Crystal; Space group; System; Theory; Remark; Result
magnesium palladium arsenide MgPd4As2; P1, #1; neutral As monovacancy (site 4 of 4), 28-atom cell, chemical potentials of the pure elements; vdW-DF3-opt1; doubtful: it includes the strain energy of another functional's geometry; defect formation enthalpy ΔH_f 1.16 eV
ordered Sc0.5Al0.5N; P3m1, #156; -; PET-OMat-S (machine-learned potential); -; mean atomic volume 12.6 Å3/atom
Ag3Zn3Al intermetallic; P6_3/m, #176; -; N12; -; near-Fermi-level density of states (DOS, window half-width ≈ 0.4 eV) 0.240 states/eV per atom
rubidium palladium oxide Rb2PdO2; Immm, #71; (010) face, 6.1 Å thick; hybrid DFT (HSE06); -; calculated bandgap 1.05 eV
strontium iridium phosphide SrIr2P2; P3_2, #145; Ni on the Ir site (site 2 of 2), 1/18 substitution; BEEF-vdW; doubtful: it includes the strain energy of another functional's geometry; ΔE_sub 0.56 eV
MgScZr intermetallic; P4/nmm, #129; (100) face, 8.0 Å thick; HISS; -; calculated bandgap 0.00 eV
AlSb; F-43m; Ag substituting for Al, 1 in 27; PET-OMat-S (machine-learned potential); -; ΔE_sub 1.38 eV
Hf3Cr3AsP2; P-62m, #189; -; DFT-PBEsol; -; mean atomic volume 14.3 Å3/atom
Co3Pt5 intermetallic; P4/mmm, #123; (110) face, 9.5 Å thick; DFT-PBEsol; -; E_surf 2.51 J/m2
ordered Ta0.5Nb0.5C; I4_1/amd, #141; (001) face, 8.9 Å thick; DFT (r2SCAN); -; E_surf 1.60 J/m2
Hf4C2SbTe; P-6m2, #187; B on the C site, 1/8 substitution; rVV10; -; ΔE_sub 0.33 eV
rubidium strontium bismuth oxide RbSr2BiO5; Immm, #71; (100) face, 6.3 Å thick; MACE-MPA-0 (machine-learned potential); -; E_surf 0.64 J/m2
MoRh2Co intermetallic; Amm2, #38; -; DFT (r2SCAN); -; magnetization M 0.33 μB per atom
BaCoTe2O8; C2/m, #12; (100) face, 8.5 Å thick; HISS; -; CBM depth below vacuum 4.47 eV
Ti2N2S; Cmc21; (010) surface, 8.9 Å film; DFT (r2SCAN); -; E_surf 1.26 J/m2
Ru7Ni3; P-6m2; Co substituting for Ru (site 2 of 4), 14.3% Co; TASK; -; "near-Fermi-level density of states (DOS, window half-width ≈ 0.4 eV) 1.067 states/eV per atom; near-E_F spin polarization -26.68 %; total spin magnetic moment of the cell 4.633 Bohr magnetons; highest spin magnetic moment among all atomic sites 1.909 Bohr magnetons"
Mg2LaZn2Sn2 intermetallic; -; thin (11-20)-oriented layer, thickness ≈ 9 Å, indices referred to the ordered cell, In substituted for the outermost Mg; hybrid DFT (HSE06); -; near-Fermi-level density of states (DOS, window half-width ≈ 0.2 eV) 0.261 states/eV per atom
MgZr3 intermetallic; Pmmn, #59; -; EAM (force field); -; mean atomic volume 22.5 Å3/atom
ordered FeGa0.25Al0.75; Pmmm, #47; -; optB88-vdW; -; "near-Fermi-level density of states (DOS, window half-width ≈ 0.4 eV) 1.129 states/eV per atom; near-E_F spin polarization -52.38 %; highest spin magnetic moment among all atomic sites 0.919 Bohr magnetons"
beryllium copper gallium sulfide Be2CuGaS4; I-42m, #121; -; hybrid DFT (HSE06); -; calculated bandgap 3.42 eV
PdNiCuIn2 intermetallic; P3m1, #156; neutral interstitial Pd, calculated in a cell of 30 atoms; DFT-PBEsol; -; near-Fermi-level density of states (DOS, window half-width ≈ 0.4 eV) 0.438 states/eV per atom
La3Zn8In3; C2/m; Pb substituting for In (8-fold site), 1 in 6; DFT (r2SCAN); -; near-Fermi-level density of states (DOS, window half-width ≈ 0.4 eV) 0.470 states/eV per atom
cubic Laves phase NbCr2; -; Hf on the Cr site, with 6.25% hafnium; DFT (r2SCAN); -; "lattice parameter along the a axis 6.983 Å; average distance from the impurity site to the 6 nearest atoms 2.598 Å; volumetric strain based on volume per atom 2.992 %"
copper oxide CuO; P4_2/mmc, #131; -; vdW-DF; -; near-Fermi-level density of states (DOS, window half-width ≈ 0.4 eV) 0.566 states/eV per atom